Relaxed structures from a DFT study of interstitial H near the interface of HfO2/SiO2 on Si(110)

They can include metastable forms and reference structures, such as a clean host or a free molecule. Learned potentials proposed many of the starting structures, and made any amorphous part.

A periodic cell (H5Hf34O130Si122, charge -1), relaxed in r2SCAN:
291
Lattice="10.8885 0 0 0 11.549 0 -0.6497 0.8591 35.8661" pbc="T T T"
Si 2.399 5.849 0.167
Si 2.541 9.863 0.249
Si 6.753 3.953 0.331
Si 8.017 5.991 0.263
Si 1.178 7.906 0.315
Si 6.707 7.967 0.251
Si 7.905 10.028 0.33
Si 1.223 0.224 0.548
Si 6.496 0.366 0.512
Si 8.097 2.043 0.505
Si 2.584 2.13 0.452
Si 1.104 3.936 0.522
Si 3.924 5.956 2.073
Si 5.299 7.903 2.174
Si 3.883 9.798 2.219
Si 5.353 4.062 2.26
Si 9.333 5.973 2.26
Si 10.722 7.909 2.278
Si 9.324 9.845 2.261
Si 5.181 0.201 2.392
Si 10.76 0.165 2.439
Si 9.428 2.094 2.407
Si 3.928 2.174 2.356
Si 10.692 4.049 2.432
Si 2.593 5.979 4.11
Si 6.635 0.181 4.242
Si 6.658 4.07 4.22
Si 8.004 5.994 4.198
Si 1.191 7.883 4.204
Si 6.607 7.887 4.154
Si 2.565 9.791 4.196
Si 7.986 9.798 4.204
Si 1.238 0.18 4.298
Si 7.982 2.116 4.254
Si 2.542 2.15 4.25
Si 1.205 4.083 4.295
Si 3.935 2.145 6.137
Si 5.295 4.062 6.138
Si 3.914 5.972 6.096
Si 9.349 5.983 6.134
Si 5.277 7.887 6.098
Si 10.746 7.88 6.149
Si 3.931 9.809 6.13
Si 9.36 9.791 6.13
Si 5.278 0.198 6.154
Si 10.712 0.177 6.159
Si 9.368 2.124 6.172
Si 10.714 4.069 6.206
Si 1.225 0.202 8.027
Si 2.543 2.149 8.02
Si 7.974 5.966 8.042
Si 6.605 7.877 8.036
Si 6.668 0.193 8.055
Si 8 2.139 8.098
Si 6.608 4.041 8.098
Si 1.202 4.068 8.125
Si 2.585 5.967 8.077
Si 1.239 7.907 8.062
Si 2.586 9.833 8.074
Si 7.986 9.789 8.055
Si 9.406 5.998 9.908
Si 10.697 11.737 9.867
H 2.739 0.472 10.031
Si 3.704 1.847 10.026
Si 9.4 2.125 10.013
Si 5.219 3.878 10.007
Si 3.939 5.87 10.034
Si -0.136 7.918 9.971
Si 5.225 7.853 9.953
Si 3.925 9.822 10.034
Si 9.356 9.819 9.976
Si 5.34 11.705 9.977
Si -0.165 4.076 10.069
Si 1.145 11.751 11.737
Si 6.822 4.013 11.771
Si 8.074 5.98 11.802
Si 6.698 7.867 11.772
Si 2.322 2.213 11.92
Si 1.252 7.876 11.884
Si 8.04 9.806 11.947
Si 6.703 11.767 11.869
Si 8.114 2.075 11.99
Si 2.547 5.946 11.983
Si 2.521 9.853 11.97
Si 1.002 4.109 12.15
Si 5.383 4.099 13.533
Si 5.151 0.444 13.595
Si 3.825 2.356 13.625
Si 5.376 8.003 13.671
Si 4.097 9.926 13.738
Si -0.135 11.701 13.684
Si 4.068 6.001 13.801
Si 9.261 6.007 13.815
Si -0.073 7.781 13.788
Si 9.492 9.683 13.847
Si 9.232 1.898 14.116
Si 10.424 4.008 14.162
O 1.23 11.826 14.677
H 5.85 0.702 14.86
H 8.267 6.248 14.901
O 6.345 8.325 14.969
O 3.32 2.771 15.185
O 5.658 3.972 15.214
O 0.84 7.802 15.203
O 3.514 5.479 15.309
O 8.754 9.329 15.299
O 8.239 1.483 15.411
O 3.86 9.729 15.379
O 0.265 4.24 15.669
Si 4.134 4.044 15.855
Si 7.268 9.225 15.927
O 6.836 10.783 16.124
Si 1.237 11.529 16.248
O 0.412 10.148 16.438
Si 7.604 0.585 16.618
Si 0.925 8.619 16.581
Si 3.442 9.922 16.899
O 0.489 1.157 17.009
O 2.678 11.354 16.956
Si -0.117 4.51 17.199
O 2.423 8.682 17.203
O 9.42 5.402 17.367
O 7.183 8.489 17.357
O 6.521 1.415 17.53
O 4.083 3.953 17.456
O 8.773 11.655 17.65
O -0.036 7.998 17.701
O 1.077 5.251 18.02
O 10.418 3.181 18.052
O 4.529 9.934 18.108
Si 0.473 1.933 18.396
Si 8.648 5.762 18.715
O 7.055 5.88 18.653
O 1.935 2.317 19.008
Si 6.509 1.803 19.108
O 8.979 7.337 19.179
Hf 6.85 7.94 19.175
Si 10.483 8.002 19.248
Hf 3.646 3.722 19.344
O 7.309 3.164 19.35
Hf 9.12 11.139 19.493
O -0.11 1.019 19.645
Si 1.254 5.548 19.623
O 4.768 7.907 19.666
Si 4.22 9.485 19.653
O 5 2.061 19.755
O 2.84 5.592 19.87
O 7.71 9.625 19.891
O 7.253 0.615 19.979
O 0.578 6.981 20.021
O 10.379 9.446 19.977
O 9.002 4.991 20.099
O 2.722 9.798 20.125
O 0.586 4.364 20.497
O 5.02 4.775 20.509
Hf 6.998 4.555 20.727
O 5.216 10.123 20.756
O 6.693 6.719 21.02
Hf 1.609 1.477 21.067
O 2.991 2.965 21.146
Hf 4.479 6.636 21.406
O 9.032 11.297 21.539
Hf 6.906 10.764 21.602
O 3.173 12.034 21.78
Hf 10.095 4.664 21.929
Hf 4.588 2.108 21.972
O 3.082 7.966 22.02
O 0.72 11.207 21.993
O 6.389 3.061 22.063
O 9.538 7.448 22.096
Hf 2.482 10.002 22.132
Hf 9.986 9.435 22.231
O 8.071 5.025 22.539
O 7.79 9.215 22.608
O 5.653 12.012 22.627
O 9.442 2.874 22.684
O 1.011 2.169 22.828
O 3.393 5.578 22.801
Hf 7.724 7.128 22.812
O 0.94 8.786 22.944
O 0.513 5.555 23.004
O 5.596 7.406 23.105
Hf 10.136 0.88 23.223
Hf 1.779 6.987 23.453
O 3.753 2.889 23.728
Hf 7.578 2.914 23.747
O 3.777 10.027 23.754
O 8.23 0.977 23.893
O 9.793 10.495 23.896
O 5.973 4.688 24.446
Hf 4.007 4.829 24.531
Hf 4.868 8.499 24.616
O 6.278 10.133 24.627
Hf 4.963 11.684 24.573
Hf 1.9 2.296 24.74
O 6.046 1.881 24.794
O 8.328 6.734 24.755
O 3.32 7.134 24.839
O 0.181 1.15 25.009
O 3.12 0.77 25.257
O 2.07 4.279 25.268
O 0.677 6.816 25.365
Hf 8.27 10.549 25.397
O 7.955 3.526 25.647
Hf 7.143 5.454 26.012
O 5.858 7.091 25.999
O 9.704 9.224 26.002
Hf 9.788 7.345 26.122
O 8.865 12.036 26.484
O 3.884 5.418 26.645
O 4.5 9.244 26.6
O 5.261 11.814 26.636
Hf 6.441 2.349 26.737
Hf 1.74 5.679 26.8
O 1.591 2.053 26.885
Hf -0.114 12.073 27.046
O 7.363 9.838 27.064
O 4.392 2.572 27.175
O 8.569 6.145 27.333
Hf 3.248 0.8 27.411
O 6.224 4.281 27.403
O 1.732 10.843 27.375
Hf 4.451 7.344 27.457
O 0.133 4.671 27.562
O 2.438 7.55 27.606
Hf 5.723 10.209 27.919
O -0.135 7.419 27.988
Hf 1.111 9.045 28.261
Hf 4.388 4.182 28.415
O 6.799 1.654 28.521
O -0.441 1.759 28.483
O 2.449 4.56 28.473
O -0.517 10.454 28.46
Hf 1.028 3.046 28.703
O 5.354 8.503 28.936
Hf 9.763 5.676 28.978
O 4.892 6.061 29.024
O 4.29 11.443 29.016
O 2.626 1.837 29.262
O 8.016 11.295 29.639
O 8.245 4.625 29.727
Si 9.482 10.632 29.813
Si 7.297 1.163 29.965
O 0.184 4.344 30.127
O 1.723 8.974 30.071
O 4.683 3.296 30.301
O 9.169 9.158 30.294
Hf 4.097 1.145 30.596
O 8.336 2.193 30.622
O 9.74 6.742 30.646
Hf 5.347 7.212 30.636
O 6.023 0.913 30.92
O -0.499 11.465 30.853
O 7.214 7.518 31.046
Si 8.165 3.742 31.071
Si 8.774 7.898 31.201
O 3.981 8.4 31.361
Si 2.385 8.478 31.484
O 0.413 2.3 31.606
Si 0.047 3.888 31.697
Si 5.182 4.038 31.709
O 4.813 5.586 31.705
O 6.78 3.899 31.879
O 1.796 7.021 31.874
Si -0.241 0.884 32.106
O 9.385 4.078 32.107
O 3.277 11.754 32.105
O 1.105 4.644 32.651
O 8.998 8.356 32.735
O 1.98 9.49 32.666
O 4.413 3.077 32.791
O 9.267 1.108 32.909
Si 2.265 11.011 33.131
O 0.844 11.768 33.081
Si 1.285 6.189 33.158
O -0.19 6.624 33.621
Si 9.581 7.685 34.067
Si 4.347 3.041 34.43
O 2.268 6.412 34.445
Si 8.961 1.15 34.492
O 2.741 10.942 34.686
O 8.136 2.49 34.9
O 2.8 3.053 34.896
O 5.111 4.396 34.918
O 8.417 6.889 34.854
H 5.157 8.8 34.922
O 8.187 11.325 34.887
O 5.032 1.675 34.981
O -0.622 8.833 34.978
O -0.499 1.266 35.197
H -0.487 4.625 35.243

A periodic cell (H5Hf34O130Si122, charge -1), relaxed in r2SCAN:
291
Lattice="10.8885 0 0 0 11.549 0 -0.6497 0.8591 35.8661" pbc="T T T"
Si 2.402 5.847 0.164
Si 6.712 7.965 0.244
Si 2.544 9.86 0.242
Si 6.755 3.952 0.329
Si 8.02 5.988 0.259
Si 1.179 7.903 0.313
Si 7.907 10.026 0.329
Si 1.226 0.222 0.546
Si 6.498 0.365 0.512
Si 8.099 2.042 0.504
Si 2.586 2.126 0.455
Si 1.107 3.933 0.522
Si 3.926 5.956 2.072
Si 5.306 7.9 2.168
Si 3.888 9.794 2.205
Si 5.354 4.06 2.258
Si 9.334 5.968 2.257
Si 10.722 7.906 2.276
Si 9.326 9.843 2.261
Si 5.185 0.198 2.392
Si 10.76 0.164 2.436
Si 9.43 2.092 2.405
Si 3.932 2.17 2.36
Si 10.696 4.045 2.431
Si 2.59 5.979 4.107
Si 6.617 7.884 4.148
Si 6.638 0.178 4.243
Si 6.655 4.063 4.218
Si 8.007 5.984 4.196
Si 1.187 7.885 4.204
Si 2.568 9.788 4.176
Si 7.994 9.801 4.208
Si 1.244 0.179 4.291
Si 2.547 2.148 4.257
Si 7.984 2.112 4.253
Si 1.209 4.078 4.294
Si 5.283 4.057 6.131
Si 3.911 5.974 6.091
Si 9.362 5.974 6.125
Si 5.282 7.884 6.083
Si 10.735 7.883 6.148
Si 3.935 9.808 6.099
Si 9.358 9.805 6.145
Si 5.285 0.192 6.158
Si 10.725 0.187 6.154
Si 3.934 2.127 6.153
Si 9.368 2.124 6.174
Si 10.73 4.058 6.212
Si 8.001 5.977 8.036
Si 6.627 7.879 8.006
Si 2.578 9.797 8.023
Si 1.232 11.733 8.024
Si 6.623 0.205 8.097
Si 2.581 2.125 8.079
Si 7.998 2.128 8.102
Si 1.214 4.045 8.139
Si 6.637 4.051 8.062
Si 2.578 5.964 8.069
Si 1.212 7.893 8.066
Si 7.975 9.811 8.067
Si 9.425 6.01 9.907
Si 5.257 7.871 9.915
Si 10.69 11.73 9.859
Si 3.893 2.123 10.038
Si 9.404 2.129 10.012
Si 5.302 4.02 10.007
Si 3.916 5.929 10.038
Si -0.113 7.927 10.011
Si 3.91 9.791 9.963
Si 9.355 9.812 9.979
Si 5.251 11.728 10.023
Si -0.161 4.081 10.07
Si 1.114 11.778 11.738
Si 6.849 4.027 11.816
Si 8.091 6.004 11.799
Si 6.71 7.89 11.75
Si 2.358 2.204 11.857
Si 1.325 8.006 11.885
Si 6.652 11.772 11.91
Si 8.102 2.056 11.98
Si 2.529 6.011 11.988
Si 8.043 9.837 11.953
Si 2.708 10.074 11.988
H 3.803 11.384 12.006
Si 1.047 4.117 12.121
Si 5.351 4.101 13.533
Si 3.804 2.345 13.628
Si 5.135 0.456 13.683
Si 5.414 8.018 13.658
Si -0.132 11.728 13.685
Si 4.075 6.032 13.788
Si 9.304 6.027 13.8
Si -0.022 7.795 13.764
Si 9.521 9.688 13.848
Si 4.127 9.932 13.881
Si 9.23 1.915 14.103
Si 10.452 4.014 14.135
O 1.229 0.355 14.665
H 5.912 0.888 14.869
H 8.317 6.237 14.898
O 6.467 8.29 14.903
O 3.255 2.826 15.156
O 5.62 3.978 15.214
O 0.872 7.801 15.199
O 3.507 5.524 15.298
O 8.807 9.362 15.319
O 8.27 1.497 15.419
O 4.027 9.535 15.509
O 0.263 4.24 15.656
Si 4.093 4.074 15.844
Si 7.304 9.224 15.906
O 6.846 10.779 16.084
Si 1.28 11.536 16.218
O 0.453 10.157 16.378
Si 7.595 0.586 16.597
Si 0.93 8.625 16.575
O 2.748 11.335 16.858
O 0.534 1.122 17.039
Si 3.472 9.884 16.951
Si -0.12 4.504 17.187
O 7.174 8.499 17.342
O 2.397 8.695 17.271
O 4.037 3.966 17.446
O 9.414 5.392 17.364
O 6.513 1.405 17.523
O 8.755 11.65 17.646
O -0.078 8.036 17.673
O 10.423 3.168 18.031
O 1.07 5.253 18.006
O 4.527 9.957 18.184
Si 0.474 1.925 18.405
O 7.045 5.878 18.643
Si 8.638 5.759 18.707
O 1.931 2.315 19.025
Si 6.496 1.797 19.1
O 8.965 7.338 19.168
Hf 6.837 7.94 19.157
Si 10.465 8.015 19.226
O 7.298 3.158 19.346
Hf 3.635 3.725 19.342
Hf 9.098 11.145 19.491
Si 1.246 5.56 19.608
O -0.125 1.024 19.654
O 4.988 2.062 19.748
O 4.758 7.901 19.682
Si 4.207 9.476 19.71
O 2.831 5.595 19.865
O 7.678 9.625 19.893
O 7.231 0.609 19.981
O 0.574 6.999 19.987
O 10.354 9.452 19.97
O 8.99 4.991 20.093
O 2.702 9.794 20.155
O 0.574 4.382 20.485
O 5.013 4.775 20.508
Hf 6.992 4.551 20.721
O 5.187 10.095 20.837
O 6.691 6.717 21.016
Hf 1.605 1.476 21.074
O 2.984 2.969 21.151
Hf 4.481 6.633 21.416
O 9.023 11.296 21.54
Hf 6.9 10.759 21.619
O 3.168 12.038 21.796
Hf 10.09 4.668 21.925
Hf 4.583 2.113 21.972
O 3.086 7.966 22.039
O 0.714 11.207 22
O 6.385 3.064 22.062
O 9.539 7.442 22.087
Hf 9.983 9.433 22.227
Hf 2.477 10.004 22.156
O 8.067 5.023 22.536
O 7.796 9.21 22.612
O 5.653 12.023 22.632
O 9.438 2.875 22.68
O 1.005 2.173 22.831
O 3.391 5.574 22.806
Hf 7.726 7.124 22.807
O 0.51 5.553 23.003
O 0.934 8.782 22.951
O 5.6 7.401 23.111
Hf 10.131 0.88 23.223
Hf 1.778 6.982 23.458
O 3.751 2.89 23.731
Hf 7.575 2.916 23.745
O 3.772 10.029 23.775
O 8.226 0.978 23.895
O 9.79 10.494 23.894
O 5.974 4.687 24.446
Hf 4.007 4.828 24.535
Hf 4.868 8.497 24.618
O 6.279 10.135 24.619
Hf 4.962 11.688 24.574
Hf 1.897 2.298 24.741
O 6.046 1.885 24.798
O 8.331 6.734 24.753
O 3.322 7.13 24.845
O 0.178 1.149 25.01
O 3.119 0.773 25.259
O 2.068 4.279 25.272
O 0.677 6.815 25.367
Hf 8.271 10.549 25.395
O 7.957 3.526 25.646
Hf 7.146 5.454 26.01
O 5.86 7.089 26
O 9.709 9.226 26.004
Hf 9.788 7.346 26.121
O 8.862 12.035 26.485
O 3.884 5.416 26.649
O 4.504 9.242 26.602
O 5.262 11.811 26.636
Hf 6.445 2.35 26.738
Hf 1.74 5.679 26.803
O 1.589 2.052 26.886
Hf -0.116 12.07 27.045
O 7.363 9.831 27.059
O 4.394 2.57 27.177
O 8.57 6.146 27.333
Hf 3.249 0.799 27.41
O 6.226 4.282 27.402
O 1.732 10.841 27.374
Hf 4.454 7.342 27.458
O 0.133 4.669 27.563
O 2.44 7.549 27.608
Hf 5.726 10.207 27.919
O -0.133 7.417 27.987
Hf 1.111 9.043 28.259
Hf 4.389 4.181 28.415
O 6.797 1.656 28.524
O -0.441 1.756 28.484
O 2.449 4.558 28.475
O 10.371 10.451 28.46
Hf 1.028 3.043 28.702
O 5.357 8.501 28.938
Hf 9.763 5.675 28.976
O 4.893 6.059 29.027
O 4.291 11.441 29.015
O 2.626 1.835 29.262
O 8.015 11.294 29.635
O 8.245 4.624 29.727
Si 9.479 10.629 29.811
Si 7.296 1.162 29.966
O 0.184 4.343 30.127
O 1.722 8.972 30.07
O 4.683 3.294 30.302
O 9.16 9.157 30.293
Hf 4.098 1.142 30.593
O 8.336 2.191 30.623
O 9.741 6.742 30.645
Hf 5.347 7.21 30.637
O 6.024 0.911 30.922
O -0.503 11.461 30.853
Si 8.165 3.741 31.071
O 7.214 7.511 31.052
Si 8.773 7.895 31.2
O 3.98 8.399 31.362
Si 2.384 8.475 31.482
O 0.412 2.298 31.605
Si 0.047 3.886 31.696
Si 5.182 4.037 31.709
O 4.812 5.584 31.707
O 6.78 3.897 31.879
O 1.797 7.017 31.873
Si -0.242 0.882 32.104
O 9.385 4.077 32.108
O 3.275 11.752 32.101
O 1.106 4.64 32.651
O 9.002 8.355 32.734
O 1.977 9.486 32.663
O 4.413 3.076 32.793
O 9.267 1.107 32.909
Si 2.263 11.009 33.125
O 0.842 11.765 33.08
Si 1.287 6.186 33.156
O -0.186 6.621 33.623
Si 9.584 7.682 34.065
Si 4.349 3.039 34.43
O 2.271 6.408 34.443
Si 8.963 1.15 34.491
O 2.741 10.94 34.68
O 8.138 2.489 34.9
O 2.804 3.051 34.901
O 5.114 4.394 34.918
O 8.42 6.884 34.851
H 5.163 8.799 34.915
O 8.191 11.324 34.889
O 5.035 1.673 34.981
O -0.623 8.83 34.978
O -0.497 1.267 35.197
H -0.483 4.62 35.244

A periodic cell (H5Hf34O130Si122, charge -1), relaxed in r2SCAN:
291
Lattice="10.8885 0 0 0 11.549 0 -0.6497 0.8591 35.8661" pbc="T T T"
Si 2.427 5.82 0.171
Si 6.782 3.921 0.34
Si 8.046 5.957 0.278
Si 1.205 7.875 0.318
Si 6.737 7.932 0.26
Si 2.569 9.831 0.253
Si 7.931 9.996 0.326
Si 6.521 0.336 0.506
Si 8.125 2.011 0.514
Si 2.61 2.098 0.464
Si 1.133 3.906 0.536
Si 1.25 0.191 0.558
Si 3.956 5.919 2.081
Si 5.335 7.863 2.186
Si 3.916 9.758 2.221
Si 5.383 4.024 2.268
Si 9.362 5.934 2.274
Si 10.75 7.871 2.281
Si 9.353 9.808 2.258
Si 10.785 0.13 2.448
Si 5.211 0.165 2.386
Si 3.957 2.137 2.371
Si 9.457 2.061 2.416
Si 10.726 4.013 2.452
Si 2.624 5.936 4.117
Si 6.669 0.141 4.23
Si 6.684 4.029 4.23
Si 8.042 5.947 4.22
Si 1.227 7.839 4.201
Si 6.645 7.844 4.17
Si 2.594 9.751 4.196
Si 8.023 9.759 4.204
Si 1.272 0.143 4.301
Si 2.573 2.113 4.27
Si 8.013 2.077 4.263
Si 1.234 4.043 4.322
Si 5.311 0.155 6.136
Si 5.307 4.02 6.141
Si 3.932 5.935 6.112
Si -0.103 7.832 6.141
Si 5.301 7.848 6.105
Si 9.415 9.744 6.12
Si 3.959 9.773 6.128
Si 3.955 2.091 6.169
Si 9.403 2.089 6.181
Si 9.4 5.93 6.152
Si 10.753 11.694 6.163
Si -0.112 4.013 6.263
Si 8.005 5.947 8.046
Si 6.625 7.847 8.043
Si 8.039 9.74 8.031
Si 1.257 11.707 8.035
Si 6.727 11.674 8.006
Si 2.64 2.067 8.116
Si 8.025 2.096 8.099
Si 6.654 4.015 8.071
Si 2.596 5.911 8.095
Si 1.257 7.859 8.069
Si 2.607 9.783 8.07
Si 1.253 3.986 8.227
Si 9.415 5.995 9.923
Si 5.401 11.621 9.901
Si -0.171 11.73 9.876
Si 4.038 1.951 10.02
Si 9.41 2.12 10.02
Si 5.319 3.942 10.011
Si 5.241 7.804 9.966
Si -0.121 7.909 9.972
Si 3.95 9.773 10.024
Si 9.381 9.809 9.967
Si -0.173 4.078 10.126
Si 3.897 5.838 10.079
H 2.443 3.523 10.534
Si 1.178 0.315 11.732
Si 2.371 2.381 11.688
Si 6.864 4.018 11.812
Si 8.091 6 11.822
Si 6.7 7.874 11.789
Si 6.698 11.745 11.837
Si 1.25 7.915 11.887
Si 8.054 9.81 11.932
Si 2.522 9.912 11.945
Si 8.112 2.049 11.984
Si 2.487 5.944 12.026
Si 0.885 4.117 12.27
Si 5.117 0.489 13.526
Si 3.787 2.402 13.505
Si 5.368 4.122 13.525
Si 5.359 8.034 13.677
Si 4.088 9.968 13.725
Si -0.112 11.786 13.676
Si 4.048 6.03 13.807
Si -0.085 7.832 13.793
Si 9.501 9.748 13.831
Si 9.212 6.087 13.872
Si 9.203 1.939 14.129
Si 10.324 4.075 14.224
O 1.235 11.874 14.687
H 5.823 0.782 14.784
H 8.183 6.426 14.897
O 6.321 8.362 14.978
O 3.248 2.813 15.065
O 5.611 3.953 15.204
O 0.839 7.839 15.199
O 3.498 5.5 15.312
O 8.724 9.431 15.273
O 8.214 1.484 15.408
O 3.831 9.792 15.366
O 0.235 4.248 15.699
Si 4.074 4.032 15.816
Si 7.249 9.276 15.917
O 6.773 10.821 16.122
Si 1.225 11.566 16.255
O 0.404 10.18 16.43
Si 7.57 0.604 16.618
Si 0.922 8.652 16.579
Si 3.433 9.965 16.894
O 0.459 1.184 17.013
O 2.66 11.393 16.976
Si -0.141 4.527 17.224
O 2.42 8.719 17.197
O 7.197 8.536 17.35
O 4.001 3.901 17.418
O 9.401 5.426 17.374
O 6.501 1.446 17.532
O 8.737 11.659 17.648
O -0.04 8.029 17.698
O 1.058 5.269 18.032
O 10.388 3.203 18.083
O 4.521 9.965 18.104
Si 0.445 1.951 18.407
O 7.04 5.911 18.645
Si 8.631 5.79 18.72
O 1.909 2.331 19.016
Si 6.495 1.825 19.11
O 8.969 7.364 19.177
Hf 6.837 7.967 19.16
Si 10.475 8.027 19.244
Hf 3.626 3.731 19.33
O 7.297 3.185 19.353
Hf 9.1 11.157 19.492
Si 1.242 5.573 19.632
Si 4.208 9.509 19.647
O -0.133 1.03 19.65
O 4.758 7.931 19.655
O 4.984 2.082 19.752
O 2.831 5.61 19.866
O 7.692 9.644 19.897
O 7.237 0.636 19.982
O 0.571 7.01 20.021
O 10.364 9.469 19.977
O 8.982 5.019 20.104
O 2.71 9.817 20.121
O 0.571 4.394 20.508
O 5.008 4.793 20.487
Hf 6.981 4.574 20.728
O 5.201 10.144 20.757
O 6.678 6.74 21.016
Hf 1.594 1.489 21.069
O 2.978 2.981 21.138
Hf 4.465 6.651 21.394
O 9.017 11.312 21.541
Hf 6.893 10.779 21.606
O 3.161 12.05 21.78
Hf 10.077 4.692 21.937
Hf 4.573 2.125 21.968
O 3.07 7.98 22.014
O 0.709 11.22 21.992
O 6.371 3.081 22.062
O 9.525 7.458 22.096
Hf 2.472 10.016 22.129
Hf 9.975 9.449 22.23
O 8.051 5.042 22.542
O 7.781 9.23 22.611
O 5.642 12.031 22.627
O 9.432 2.897 22.687
O 1.001 2.182 22.83
O 3.388 5.591 22.795
Hf 7.708 7.144 22.812
O 0.929 8.8 22.943
O 0.503 5.571 23.013
O 5.583 7.42 23.104
Hf 10.123 0.897 23.224
Hf 1.772 7.001 23.452
O 3.743 2.902 23.724
Hf 7.564 2.931 23.746
O 3.767 10.038 23.753
O 8.219 0.995 23.891
O 9.785 10.51 23.895
O 5.965 4.696 24.448
Hf 3.999 4.843 24.527
Hf 4.858 8.511 24.616
O 6.268 10.144 24.625
Hf 4.955 11.698 24.571
Hf 1.893 2.306 24.74
O 6.037 1.894 24.797
O 8.32 6.744 24.755
O 3.314 7.141 24.837
O 0.173 1.161 25.01
O 3.114 0.78 25.256
O 2.064 4.288 25.268
O 0.673 6.826 25.368
Hf 8.263 10.555 25.396
O 7.949 3.536 25.646
Hf 7.137 5.463 26.012
O 5.852 7.099 25.997
O 9.697 9.23 25.996
Hf 9.783 7.351 26.121
O 8.862 12.04 26.482
O 3.88 5.424 26.645
O 4.493 9.249 26.603
O 5.254 11.818 26.635
Hf 6.439 2.357 26.739
Hf 1.735 5.685 26.801
O 1.588 2.057 26.886
Hf -0.118 12.074 27.044
O 7.358 9.842 27.062
O 4.392 2.575 27.183
O 8.565 6.151 27.334
Hf 3.245 0.804 27.411
O 6.221 4.287 27.406
O 1.729 10.846 27.376
Hf 4.449 7.348 27.458
O 0.129 4.674 27.563
O 2.436 7.553 27.607
Hf 5.718 10.213 27.918
O -0.138 7.424 27.987
Hf 1.111 9.046 28.263
Hf 4.385 4.187 28.418
O 6.81 1.652 28.517
O -0.443 1.759 28.483
O 2.445 4.563 28.473
O 10.37 10.449 28.46
Hf 1.027 3.046 28.704
O 5.355 8.506 28.936
Hf 9.762 5.679 28.976
O 4.889 6.066 29.026
O 4.288 11.446 29.016
O 2.626 1.84 29.265
O 8.026 11.295 29.646
O 8.247 4.625 29.73
Si 9.491 10.633 29.82
Si 7.305 1.163 29.963
O 0.185 4.347 30.125
O 1.725 8.967 30.073
O 4.687 3.299 30.303
O 9.183 9.165 30.321
Hf 4.102 1.147 30.597
O 8.342 2.192 30.625
O 9.745 6.742 30.646
Hf 5.353 7.214 30.636
O -0.478 11.467 30.848
O 6.028 0.915 30.914
O 7.22 7.523 31.045
Si 8.172 3.741 31.074
Si 8.781 7.895 31.21
O 3.987 8.401 31.362
Si 2.391 8.474 31.485
O 0.424 2.3 31.598
Si 0.055 3.886 31.694
Si 5.19 4.038 31.712
O 4.823 5.586 31.708
O 6.788 3.897 31.884
O 1.811 7.014 31.878
Si -0.22 0.882 32.104
O 9.395 4.076 32.109
O 3.298 11.745 32.107
O 1.123 4.632 32.645
O 1.984 9.485 32.664
O 4.425 3.071 32.794
O 9.002 8.33 32.751
O 9.29 1.098 32.913
Si 2.283 11.004 33.132
O 0.869 11.773 33.079
Si 1.305 6.175 33.159
O -0.169 6.604 33.626
Si 9.6 7.66 34.076
Si 4.373 3.02 34.433
O 2.291 6.387 34.446
Si 8.986 1.122 34.496
O 2.759 10.924 34.686
O 8.169 2.463 34.911
O 2.83 3.025 34.911
O 5.14 4.371 34.925
O 8.447 6.856 34.871
H 5.182 8.757 34.935
O 8.206 11.296 34.879
O 5.066 1.652 34.971
O -0.599 8.808 34.984
O -0.477 1.219 35.209
H -0.462 4.596 35.261
